First-principles data

Task: estimate the r²SCAN+rVV10 result for Fm-3m Co (111) on P63/mmc Ti2AlN (0001).
Answer: work per unit area to separate the interface into two free surfaces 5.24 J/m2, shortest interatomic distance across the interface 2.38 Å and ΔΦ (film relative to the substrate) 0.09 eV